{"formula": "LaOBr on SnS", "xc": "r2SCAN+rVV10 with HSE06 band edges", "remark": "this method failed a lab check: barrier for holes", "valence band offset ΔEv (positive if lower in the top layer) [eV]": 2.88}
{"formula": "monolayer PtS2 stacked on monolayer MoTe2", "xc": "r2SCAN+rVV10 with HSE06 band edges", "remark": "this method failed a lab check: barrier for holes", "valence band offset ΔEv (positive if lower in the top layer) [eV]": 1.67}
{"formula": "monolayer ZrSe2 stacked on monolayer SnS2", "xc": "r2SCAN+rVV10 with HSE06 band edges", "remark": "this method failed a lab check: barrier for holes", "valence band offset ΔEv (positive if lower in the top layer) [eV]": -1.38}
{"formula": "monolayer BiClTe stacked on monolayer Bi2Te3", "xc": "r2SCAN+rVV10 with HSE06 band edges", "remark": "this method failed a lab check: barrier for holes", "valence band offset ΔEv (positive if lower in the top layer) [eV]": 0.343}
{"formula": "WS2 on HfNCl", "xc": "r2SCAN+rVV10 with HSE06 band edges", "remark": "this method failed a lab check: barrier for holes", "valence band offset ΔEv (positive if lower in the top layer) [eV]": -1.62}
{"formula": "monolayer ZrNI stacked on monolayer MgAl2Se4", "xc": "r2SCAN+rVV10 with HSE06 band edges", "remark": "this method failed a lab check: barrier for holes", "valence band offset ΔEv (positive if lower in the top layer) [eV]": -0.00975}
{"formula": "MgI2 on HfNCl", "xc": "r2SCAN+rVV10 with HSE06 band edges", "remark": "this method failed a lab check: barrier for holes", "valence band offset ΔEv (positive if lower in the top layer) [eV]": -0.752}
{"formula": "monolayer In2Se3-oct stacked on monolayer GeH", "xc": "r2SCAN+rVV10 with HSE06 band edges", "remark": "unreliable, as it has next to no gap; this method failed a lab check: barrier for holes", "valence band offset ΔEv (positive if lower in the top layer) [eV]": 1.29}
{"formula": "monolayer ZrS3 stacked on monolayer WS2", "xc": "r2SCAN+rVV10 with HSE06 band edges", "remark": "this method failed a lab check: barrier for holes", "valence band offset ΔEv (positive if lower in the top layer) [eV]": 0.734}
{"formula": "monolayer GeH stacked on monolayer InSe", "xc": "r2SCAN+rVV10 with HSE06 band edges", "remark": "this method failed a lab check: barrier for holes", "valence band offset ΔEv (positive if lower in the top layer) [eV]": -1.35}
{"formula": "GaS on SnS", "xc": "r2SCAN+rVV10 with HSE06 band edges", "remark": "this method failed a lab check: barrier for holes", "valence band offset ΔEv (positive if lower in the top layer) [eV]": 1.74}
{"formula": "monolayer LaOI stacked on monolayer WSe2", "xc": "r2SCAN+rVV10 with HSE06 band edges", "remark": "this method failed a lab check: barrier for holes", "valence band offset ΔEv (positive if lower in the top layer) [eV]": 1.76}
{"formula": "monolayer AlOCl stacked on monolayer CdPSe3", "xc": "r2SCAN+rVV10 with HSE06 band edges", "remark": "this method failed a lab check: barrier for holes", "valence band offset ΔEv (positive if lower in the top layer) [eV]": 2.69}
{"formula": "monolayer CdBr2 stacked on monolayer HfNI", "xc": "r2SCAN+rVV10 with HSE06 band edges", "remark": "this method failed a lab check: barrier for holes", "valence band offset ΔEv (positive if lower in the top layer) [eV]": 2.71}
{"formula": "monolayer GaS stacked on monolayer GaGeTe", "xc": "r2SCAN+rVV10 with HSE06 band edges", "remark": "this method failed a lab check: barrier for holes", "valence band offset ΔEv (positive if lower in the top layer) [eV]": 1.52}
{"formula": "CaI2 on Mo0.5W0.5Te2", "xc": "r2SCAN+rVV10 with HSE06 band edges", "remark": "this method failed a lab check: barrier for holes", "valence band offset ΔEv (positive if lower in the top layer) [eV]": 2.21}
{"formula": "monolayer MoTe2 stacked on monolayer MgAl2S4", "xc": "r2SCAN+rVV10 with HSE06 band edges", "remark": "this method failed a lab check: barrier for holes", "valence band offset ΔEv (positive if lower in the top layer) [eV]": -0.917}
{"formula": "monolayer WSeS stacked on monolayer PtTeS", "xc": "r2SCAN+rVV10 with HSE06 band edges", "remark": "this method failed a lab check: barrier for holes", "valence band offset ΔEv (positive if lower in the top layer) [eV]": -0.518}
{"formula": "monolayer MgBr2 stacked on monolayer W0.25Mo0.75Se2", "xc": "r2SCAN+rVV10 with HSE06 band edges", "remark": "this method failed a lab check: barrier for holes", "valence band offset ΔEv (positive if lower in the top layer) [eV]": 2.54}
{"formula": "monolayer ZrSSe stacked on monolayer PtTeS", "xc": "r2SCAN+rVV10 with HSE06 band edges", "remark": "this method failed a lab check: barrier for holes", "valence band offset ΔEv (positive if lower in the top layer) [eV]": -0.127}
{"formula": "WSSe on WSi2N4", "xc": "r2SCAN+rVV10 with HSE06 band edges", "remark": "this method failed a lab check: barrier for holes", "valence band offset ΔEv (positive if lower in the top layer) [eV]": -0.499}
{"formula": "monolayer WS2 stacked on monolayer GeSe", "xc": "r2SCAN+rVV10 with HSE06 band edges", "remark": "this method failed a lab check: barrier for holes", "valence band offset ΔEv (positive if lower in the top layer) [eV]": 0.824}
{"formula": "MoO3 on BiOBr", "xc": "r2SCAN+rVV10 with HSE06 band edges", "remark": "this method failed a lab check: barrier for holes", "valence band offset ΔEv (positive if lower in the top layer) [eV]": 1.74}
{"formula": "monolayer PtSeS stacked on monolayer WSeTe", "xc": "r2SCAN+rVV10 with HSE06 band edges", "remark": "unreliable, as it has next to no gap; this method failed a lab check: barrier for holes", "valence band offset ΔEv (positive if lower in the top layer) [eV]": 1.84}